Calculated properties

According to HSE06 on r2SCAN geometries, an In atom (bonded to 6 O; 2.61 Å from the defect) at interstitial H (charge +1; as a hydroxyl; nearest metals In at 2.6 Å, In at 2.6 Å, In at 2.6 Å, In at 2.7 Å and In at 2.8 Å) in amorphous In2O3 (a-In2O3) (remark: such values missed their lab check, which had only other elements; a learned potential made the glass) has a quadrupole coupling constant C_Q of ¹¹⁵In of 165 MHz.
At the r2SCAN level, a carbon interstitial defect in ZrSi2 (zirconium disilicide) [Cmcm] (other low-energy C position, 3 Si + 2 Zr coordination, distance to nearest ideal Si site 1.83 Å) shows a minimum C-Si distance of 1.85 angstrom and a minimum C-Zr distance of 2.15 angstrom.
According to r2SCAN+rVV10 on rescaled PBEsol geometries, adsorbed S* on the (110) facet of Mo (molybdenum) [Im-3m] (unreconstructed vicinal (5 4 -1), [1-11] step edges, 11.5 Å wide terraces, linear coverage of one S per 8.1 Å of step, step site with Mo neighbours 1 terrace, 1 edge, 2 foot) (remark: not checked against measurements) has an E − E(most stable terrace site) of 0.17 eV.
At the r2SCAN+rVV10//rev-vdW-DF2 level, the reaction CH3CH(CH3)NH2* → CH3CH(CH2)NH2* + H* on Al-terminated NiAl(100) (remark: the same calculation in rev-vdW-DF2 missed its lab check) shows an activation barrier relative to the adsorbed reactant of 1.00 eV and a transition-state energy referenced to the vapour-phase reactant of -0.62 eV.
At the RPBE on r2SCAN+rVV10 geometries level, a shorted capacitor of (0001)-oriented wurtzite-type GaN with (001)-oriented, VO2-terminated SrVO3 electrodes (8 cation monolayers, cubic SrVO3 perovskite epitaxially strained to the film, atomically sharp interfaces, single domain) (remark: the same calculation in r2SCAN+rVV10 missed its lab check; an electrode reconstructed; sensitive to spin; a band edge is near the Fermi level in r2SCAN+rVV10, so carriers may spill into the film; includes any change in the interface's bonding) shows a change in electron Schottky barrier height on polarization reversal (P away from minus toward the electrode) of 1.49 eV.
At the HISS level, Ca on Ga's site next to a vacancy of O in β-Ga2O3 [C2/m] (on the O site with 3 Ga neighbours at a mean 1.91 Å and the Ga site with 6 O neighbours at a mean 2.00 Å, net spin 1 μB at charge 0 and 0 μB at charge -1, in a metastable form at charge -1) (remark: one charge is never the lowest (negative U); the host also self-traps holes; from an extrapolated curve; such barriers missed their lab check, and real ones can be far lower) shows a classical barrier for hole capture at charge state -1 (configuration-coordinate diagram) of 1.03 eV.
At the PBEsol level, Co on the Si site at the (011) twin boundary in MnP-type NiSi (solute coverage of 1.51 nm⁻²) (remark: not checked against measurements; the solute's site lies off the boundary plane) shows an E_seg at the most stable site vs. the same site type in bulk NiSi (negative if bound) of 0.14 eV.
According to LAK on r2SCAN geometries, an O atom (bonded to 3 Ga; 2.00 Å from the defect) at an O vacancy (charge +2; the missing O was bonded to 3 Ga; nearest metals Ga at 1.7 Å, Ga at 2.4 Å, Ga at 2.7 Å, Ga at 2.9 Å and Ga at 3.2 Å) in non-crystalline Ga-Zn oxide of metal composition Ga:Zn = 5:1 (remark: such values missed their lab check; a learned potential made the glass; the sign means little, as η is near 1) has a NQCC C_Q for ¹⁷O of -4.55 MHz.
According to PBEsol on r2SCAN geometries, Al migration by the vacancy mechanism in Au [Fm-3m] (on Au's site, paired with a vacancy of Au) (remark: not checked against measurements) has an E_m (3D) of 0.48 eV, an E_saddle,max (solute hops) − E_min (solute–vacancy pair) of 0.49 eV and a solute–vacancy binding energy (positive = attractive) of 0.03 eV.
According to r2SCAN, heavily Se-doped AlN (P6₃mc) at a doping level of 6.7×10²⁰ cm⁻³ (1.39% of N replaced) (q = 0 dopants in a periodic supercell, undoped-host r2SCAN lattice parameters, site symmetry C_s, scalar-relativistic) (remark: not checked against measurements; other states lie between the host-like edges) has a theoretical E_g(doped) − E_g(undoped), taken between host-like band edges of 0.001 eV.
At the r2SCAN on HSE06 geometries level, silver on the silicon site in 4H-silicon carbide (4H polytype, charge +1, spin 1, on the hexagonal site of Si, about C1 symmetry, nucleus: C with 3 Si at 1.85 to 1.86 Å and 1 Ag at 2.15 Å, with the most spin, mean of 2 alike) shows a net spin within the atom's Voronoi cell of 0.429 electrons.
According to r2SCAN+rVV10, a loss peak (mostly the C-H stretch of CH3 bonded to N; the highest in wavenumber of 3 such) in the infrared difference spectrum (after less before, reacting groups only, field normal to the surface, 20 cm-1 line width) of the step NMe2* → MeN=CH2* + H* (earlier: NMe2 is adsorbed alone) on clean Ru(0001) (cell area 1.0 nm²) (remark: not checked against measurements; the product may have lower forms) has a loss of infrared intensity per cell, expressed as that of a single line of equal height of 52 km/mol.
According to r2SCAN+rVV10, ZnO in the flat-layer P6_3/mmc-type hexagonal structure (planarity imposed), cation sites 8.33% occupied by Y and 4.17% vacant for charge neutrality (stress-free, Zn42Y4O48 SQS supercell, one configuration) (remark: not checked against measurements) has an a of 3.450 angstrom and a unit-cell edge c of 4.467 angstrom.
At the DD-PBE0 on HSE06 geometries level, a tantalum interstitial defect in alpha-alumina (charge 0, spin 1/2, about C1 symmetry, nucleus: Al with 5 O at 1.84 to 2.09 Å, 2.58 Å from the atom with the most spin) shows an aluminum-27 nuclear quadrupole coupling eQV_zz/h of -15.5 MHz and a net spin within the atom's Voronoi cell of 0.000 electrons.
At the r2SCAN+rVV10 level, the reaction CH3* + H* → CH4(g) (recombinative desorption) at two top atoms that face each other across a trough (Ga-CH3 and Sb-H) on otherwise clean GaSb(110) (1.58 nm² cell) shows a zero-point vibrational energy correction to the barrier height of -0.05 eV and a zero-point vibrational contribution to the energy of reaction to the separated products of 0.06 eV.
According to PBEsol, the band of the torsion of OH2 bonded to Al (mixed with the Al-O stretch of OH bonded to Al; one mode per cell) on AlN(0001) with a full mixed monolayer on the first-layer Al atoms (75% OH, 25% H2O) (cell area 1.0 nm²) (remark: the slab has an unscreened polarization field) has a ν̃_harm of 799 cm^-1.
According to r2SCAN, an In atom (bonded to 6 O at 2.15 to 2.30 Å) in amorphous 1:2:1 indium-gallium-zinc oxide (sample 6, generated by quenching, no defect introduced) (remark: such values missed their lab check, which had only other elements; a learned potential made the glass) has a quadrupole coupling constant C_Q of ¹¹⁵In of 199 MHz and an asymmetry η_Q of the quadrupole coupling tensor of 0.34.
At the r2SCAN with half a core hole level, an O atom (neighbours Zn at 2.01 Å (which has 4 O), In at 2.10 Å (4 O), In at 2.23 Å (5 O), In at 2.28 Å (6 O)) in amorphous 2:1:2 indium-gallium-zinc oxide (quenched sample no. 6, free of defects, convolved with a 1 eV broadening function, energies calibrated on the observed peak of ZnO) (remark: such values missed their lab check; a learned potential made the glass) shows an O K-edge onset energy (σ = 0.25 Mb) of 531.41 eV, a center of mass of the O K-edge XAS spectrum between 528 and 548 eV of 538.48 eV, a photon energy of the 1st of 3 absorption maxima at the oxygen K edge of 533.9 eV, an absorption peak position E_peak at the O K edge (peak 2 of 3) of 539.0 eV and an oxygen K-edge NEXAFS peak position (3rd peak out of 3) of 544.1 eV.
According to r2SCAN+rVV10, Ba/W co-doped tetragonal HfO2 (P42/nmc) with 6.25% Ba and 6.25% W on the cation sites (stress-free, Hf28Ba2W2O64 SQS supercell, one configuration) (remark: not checked against measurements; the tetragonal cell is distorted, and is tetragonal only on average) has a theoretical energy gap (counting any defect levels) of 3.17 eV.
According to r2SCAN, an O atom (bonded to 4 Zn at 1.96 to 2.00 Å) in amorphous Ga-Zn oxide (Ga:Zn = 1:2) (defect-free, quenched sample 4) (remark: such values missed their lab check; a learned potential made the glass) has a NQCC C_Q for ¹⁷O of 2.20 MHz and an asymmetry η_Q of the quadrupole coupling tensor of 0.77.
According to HSE06 ΔSCF on r2SCAN+rVV10 geometries, an F atom (bonded to Ti, and to Hf of the surface; one of 2 alike) of intact adsorbed TiF4 on OH-terminated m-HfO2(-111) (terminal OH: 2.3 nm⁻², bridging OH: 2.3 nm⁻²) (θ = 0.76 nm⁻²) (remark: not checked against measurements) has a F 1s core-level shift (CLS) from the line of F bound to Ti in gas-phase TiF4 of -2.38 eV.
According to HSE06 on r2SCAN geometries, Cd-substituted GaP (F-43m, 3.12% Cd occupancy on the Ga site, 7.7×10²⁰ cm⁻³) (neutral dopants arranged periodically, fixed undoped r2SCAN cell, without spin-orbit interaction) (remark: not checked against measurements) has an ε_v − ε_F for the undoped host with a jellium background at matched hole concentration of 0.223 eV.
According to r2SCAN ΔSCF on r2SCAN+rVV10 geometries, an N atom (in C5H4N; bonded to 2 C, and to Pt of the surface) of reacted pyridine (split into C5H4N (on O and Pt) and H (on Pt)) on Pt(111)-(2×2) with 0.25 ML of O in fcc sites (θ = 0.94 nm⁻²) (remark: its lab check passed, but had no case like this; other products may be lower) has a binding energy of the N 1s photoemission line (zero at the Fermi level, calibrated using one measured line) of 398.70 eV.
At the RPBE//rev-vdW-DF2 level, PH3 adsorbed on Si-terminated Mo5Si3(110) (remark: the same calculation in rev-vdW-DF2 missed its lab check) shows an E_ads (negative if bound) of -0.79 eV.